ωB97M-V//ωB97X-D3(BJ) gives the gas-phase formation of BCl2OOH and HCl from BCl3 and H2O2 by protonolysis (remark: this method missed its lab check on activation energies) an activation enthalpy at 298 K (from separated reactants, singlet path) of 48.0 kJ/mol.